Calculated properties

| Compound | Functional | Remark | Result |
|---|---|---|---|
| P-1 HfZrO4(101) [baddeleyite (-101)] on Pmc21 AlInN2(110) [wurtzite (10-10)] | r²SCAN+rVV10 with HSE06 band edges | - | VBM of HfZrO₄ relative to AlInN₂ -1.29 eV; CBM of HfZrO₄ relative to AlInN₂ 1.56 eV |
| MoSe₂ (0001) deposited on BaMg₂Bi₂ (0001), coincidence cell 2 | r²SCAN+rVV10 with HSE06 band edges | - | VBM of MoSe₂ relative to BaMg₂Bi₂ -1.42 eV; CBM of MoSe₂ relative to BaMg₂Bi₂ -0.585 eV |
| La₂Si₂O₇ (011) deposited on TaON (100) | r²SCAN+rVV10 with HSE06 band edges | - | VBM of La₂Si₂O₇ relative to TaON 0.271 eV; CBM of La₂Si₂O₇ relative to TaON 4.14 eV |
| Mg₂Ge (110) deposited on ZnSnSb₂ (110) | r²SCAN+rVV10 with HSE06 band edges | - | VBM of Mg₂Ge relative to ZnSnSb₂ -0.0913 eV; CBM of Mg₂Ge relative to ZnSnSb₂ -0.0322 eV |
| RbO (001) deposited on AgAlO₂ (10-10) | r²SCAN+rVV10 with HSE06 band edges | - | VBM of RbO relative to AgAlO₂ 1.86 eV; CBM of RbO relative to AgAlO₂ 2.49 eV |
| F-43m AlAs(110) on R-3m Ba3Nb2O8(01-15) | r²SCAN+rVV10 with HSE06 band edges | - | VBM of AlAs relative to Ba₃Nb₂O₈ 3.16 eV; CBM of AlAs relative to Ba₃Nb₂O₈ -1.05 eV |
| cubic CdS (111)A deposited on rhombohedral InSe (0001) | r²SCAN+rVV10 with HSE06 band edges | - | VBM of CdS relative to InSe 0.266 eV; CBM of CdS relative to InSe 1.25 eV |
| Cmc21 ZrGeTe4(010) on P-3m1 MgAl2C2(10-11) | r²SCAN+rVV10 with HSE06 band edges | - | VBM of ZrGeTe₄ relative to MgAl₂C₂ -0.0573 eV; CBM of ZrGeTe₄ relative to MgAl₂C₂ -1.95 eV |
| F-43m BeSe(110) on F-43m TaRuSb(110) | r²SCAN+rVV10 with HSE06 band edges | - | VBM of BeSe relative to TaRuSb -1.10 eV; CBM of BeSe relative to TaRuSb 0.984 eV |
| Fm-3m TmN(100) on R-3c Ga2O3(10-11) | r²SCAN+rVV10 with HSE06 band edges | 4f levels left out | VBM of TmN relative to Ga₂O₃ 2.37 eV; CBM of TmN relative to Ga₂O₃ -1.33 eV |
| MoO₃ (100) deposited on CaGeN₂ (001), coincidence cell 2 | r²SCAN+rVV10 with HSE06 band edges | - | VBM of MoO₃ relative to CaGeN₂ -2.23 eV; CBM of MoO₃ relative to CaGeN₂ -3.03 eV |
| Fm-3m CsF(100) on Fd-3m Ge(110), fit 3 | r²SCAN+rVV10 with HSE06 band edges | - | VBM of CsF relative to Ge -2.37 eV; CBM of CsF relative to Ge 4.31 eV |
| LiI (100) deposited on CaSO₄ (010) | r²SCAN+rVV10 with HSE06 band edges | - | VBM of LiI relative to CaSO₄ 2.74 eV; CBM of LiI relative to CaSO₄ -0.514 eV |
| R-3m Ba3Nb2O8(0001) on 4H SiC(10-10), fit 3 | r²SCAN+rVV10 with HSE06 band edges | - | VBM of Ba₃Nb₂O₈ relative to SiC -3.01 eV; CBM of Ba₃Nb₂O₈ relative to SiC 0.0428 eV |
| R-3m TlSbTe2(01-12) on Pnma MoO3(100) | r²SCAN+rVV10 with HSE06 band edges | - | VBM of TlSbTe₂ relative to MoO₃ 3.20 eV; CBM of TlSbTe₂ relative to MoO₃ 0.106 eV |
| BeTe (110) deposited on MgO (100) | r²SCAN+rVV10 with HSE06 band edges | - | VBM of BeTe relative to MgO 0.711 eV; CBM of BeTe relative to MgO -3.60 eV |
| Pm-3m SrTiO3(100) on Fm-3m KF(100) | r²SCAN+rVV10 with HSE06 band edges | - | VBM of SrTiO₃ relative to KF 3.11 eV; CBM of SrTiO₃ relative to KF -1.95 eV |
| Fm-3m SrSe(100) on R-3c AlF3(01-12) | r²SCAN+rVV10 with HSE06 band edges | - | VBM of SrSe relative to AlF₃ 7.04 eV; CBM of SrSe relative to AlF₃ -0.763 eV |
| TiO₂ (112) [I4₁/amd] deposited on GaP (100) | r²SCAN+rVV10 with HSE06 band edges | - | VBM of TiO₂ relative to GaP -2.58 eV; CBM of TiO₂ relative to GaP -1.20 eV |
| Pnnm RuSb2(010) on P-4m2 AlInP2(100) [zincblende (110)], fit 3 | r²SCAN+rVV10 with HSE06 band edges | - | VBM of RuSb₂ relative to AlInP₂ 0.304 eV; CBM of RuSb₂ relative to AlInP₂ -1.36 eV |
| Na₄OI₂ (001) deposited on Ge (100) | r²SCAN+rVV10 with HSE06 band edges | - | VBM of Na₄OI₂ relative to Ge -1.84 eV; CBM of Na₄OI₂ relative to Ge 1.21 eV |
| Cs₂PtC₂ (10-10) deposited on La₂Zr₂O₇ (110) | r²SCAN+rVV10 with HSE06 band edges | - | VBM of Cs₂PtC₂ relative to La₂Zr₂O₇ 3.45 eV; CBM of Cs₂PtC₂ relative to La₂Zr₂O₇ -0.587 eV |
| GeF₂ (100) deposited on NaMgF₃ (010) | r²SCAN+rVV10 with HSE06 band edges | - | VBM of GeF₂ relative to NaMgF₃ 2.96 eV; CBM of GeF₂ relative to NaMgF₃ -1.51 eV |
| AgIn₅Se₈ (001) deposited on MgO (100) | r²SCAN+rVV10 with HSE06 band edges | - | VBM of AgIn₅Se₈ relative to MgO 0.784 eV; CBM of AgIn₅Se₈ relative to MgO -4.73 eV |